Simulation summary

amorphous indium gallium zinc oxide with an atomic ratio of In:Ga:Zn = 2:3:1, O atom (bonded to 1 In, 1 Ga and 1 Zn; 2.54 Å from the defect) at an O vacancy holding one H (charge +1; as H on metal; the missing O was bonded to 2 In and 2 Ga; nearest metals Ga at 1.9 Å, Ga at 2.2 Å, In at 2.4 Å, In at 2.4 Å and Zn at 3.5 Å); r²SCAN (remark: not checked against measurements; a learned potential made the glass; without the cell's charged background, about 0.2 eV higher per unit of positive charge; with the core hole its sign may differ); initial-state ΔBE(O 1s) vs. the O mean in the defect-free film 0.11 eV; initial-state contribution to the O 1s binding energy shift, referenced to the same atom with no defect present 0.26 eV
amorphous indium gallium zinc oxide with an atomic ratio of In:Ga:Zn = 2:1:3, O atom (bonded to 1 In, 2 Ga and 1 Zn; 3.78 Å from the defect) at interstitial H (charge -1; as a hydroxyl; nearest metals Zn at 2.5 Å, Zn at 2.6 Å, Zn at 2.6 Å, Ga at 2.7 Å and In at 2.7 Å); r²SCAN (remark: not checked against measurements; a learned potential made the glass; it may ionize in a larger cell; metals trap two of the electrons, and in HSE06 such forms are almost never as stable as charge +1; without the cell's charged background, about 0.2 eV higher per unit of positive charge; with the core hole its sign may differ); initial-state ΔBE(O 1s) vs. the O mean in the defect-free film 0.86 eV; initial-state contribution to the O 1s binding energy shift, referenced to the same atom with no defect present -0.03 eV